{"formula": "oxygen on Pt(111) at -0.5% strain", "xc": "r2SCAN (our DFT code, four layers)", "O adatom adsorption energy (1/4 ML) [eV]": -1.17, "differential Ead of O (θ from 1/4 to 1/2 ML) [eV]": -0.601, "differential O adsorption energy from 1/2 to 1 ML [eV]": 0.628, "work-function change Δφ at 1/4 monolayer [eV]": 0.077, "perpendicular O–substrate stretch at θ = 1/4 ML [cm-1]": 477}
{"formula": "O* on Ru_ML/Rh/Ru(0001)", "xc": "BEEF-vdW (Quantum ESPRESSO)", "O adatom adsorption energy (1/4 ML) [eV]": -2.92, "differential Ead of O (θ from 1/4 to 1/2 ML) [eV]": -2.39, "differential O adsorption energy from 1/2 to 1 ML [eV]": -1.81}
{"formula": "O/Ru(1 ML)/Ag(111) (ε = -4.5%)", "xc": "PET-MAD (a learned potential)", "O adatom adsorption energy (1/4 ML) [eV]": -4.33, "differential Ead of O (θ from 1/4 to 1/2 ML) [eV]": -3.91, "differential O adsorption energy from 1/2 to 1 ML [eV]": -3.08, "perpendicular O–substrate stretch at θ = 1/4 ML [cm-1]": 461}
{"formula": "a Σ5(310) grain boundary in Co with B in hole 1 and S for its roomy atom", "xc": "PET-OMATPES (a learned potential)", "segregation energy per point defect [eV]": -1.50, "GB energy [J m⁻²]": -1.01, "grain boundary expansion [Å]": 1.37}
{"formula": "O/Re(0001) after exposure to 30 L of O2 at 400 K", "xc": "kinetic Monte Carlo on PET-MAD (a learned potential)", "oxygen coverage θO [ML]": 0.87}
{"formula": "substitutional Sn on Si site 1 (1 Ti and 3 Si neighbors) in the film of the amorphous Ti0.50Si0.50/Si contact (sample 10)", "xc": "HSE06 + spin-orbit coupling", "E_seg relative to the bulk [eV]": -0.184, "n-SBH change [eV]": -0.0194}
{"formula": "chemisorbed oxygen on two monolayers of Pd on Nb(110) at +2% strain", "xc": "BEEF-vdW (Quantum ESPRESSO, free layers: 2, layers: 4)", "remark": "may be unconverged", "work-function change Δφ at 1/4 monolayer [eV]": 0.43}
{"formula": "Sb for Si in plane 5 (site 1, with 3 Ge and 1 Si as neighbours) at a contact of amorphous Ti0.50(Si,Ge)0.50 on Si0.5Ge0.5, wide sample 3", "xc": "a tunnelling model on HSE06 + spin-orbit coupling", "log10(ρc [Ω·cm²])": -9.25}